First-principles data

GGA-PBE run on AlGaPSb [Pm], 1/1 superlattice finished: Debye temperature from elastic constants = 323.1 K
PET-OMAD-S (machine-learned potential) run on TaNb3Bi2P2 [Pmm2] finished: Debye temperature from elastic constants = 309.5 K
PET-OMat-S (machine-learned potential) run on TiNiCo2Si2 [Pmc21], 1/1 superlattice finished: Debye temperature from elastic constants = 478.2 K
r²SCAN run on InGaPAs [P-4m2], 2/2 superlattice finished: Debye temperature from elastic constants = 322.5 K
MACE-MPA-0 (machine-learned potential) run on LaYSc2O6 [P-3m1], 1/1 superlattice finished: Debye temperature from elastic constants = 493.1 K
PET-OMAD-S+D3(BJ) (machine-learned potential) run on MgZnSi2S6 [P1], 1/1 superlattice finished: Debye temperature from elastic constants = 304.6 K
PET-MAD-S 1.6+D3(BJ) (machine-learned potential) run on Ti2PdPtGeSi [Pmm2], 1/1 superlattice finished: Debye temperature from elastic constants = 363.7 K
MACE-MPA-0 (machine-learned potential) run on Zr4C2SeS [P-6m2], 1/1 superlattice finished: Debye temperature from elastic constants = 513.0 K
GGA-PBE run on Ga2AlInSb4 [Pmm2], 1/1 superlattice (remark: doubtful) finished: Debye temperature from elastic constants = 218.4 K
GGA-PBE run on WSiGe [Cmmm], 1/1 superlattice finished: Debye temperature from elastic constants = 515.3 K
PET-MAD-S 1.6 (machine-learned potential) run on Th2N2BrCl [P4mm], 1/1 superlattice finished: Debye temperature from elastic constants = 267.8 K
PET-OMat-S (machine-learned potential) run on SnGeSi4 [Pmma], 2/2 superlattice finished: Debye temperature from elastic constants = 409.7 K
PET-MAD-S 1.6 (machine-learned potential) run on Hf3ZrSi2N2 [Pm] finished: Debye temperature from elastic constants = 398.0 K
PET-MAD-S 1.6 (machine-learned potential) run on WGaB [Cmcm] finished: Debye temperature from elastic constants = 498.4 K
PET-OMat-S (machine-learned potential) run on CaAlIn [Imma], 1/1 superlattice finished: Debye temperature from elastic constants = 291.7 K
PET-MAD-S 1.6+D3(BJ) (machine-learned potential) run on SiGeTeS3 [P1], 1/1 superlattice finished: Debye temperature from elastic constants = 240.2 K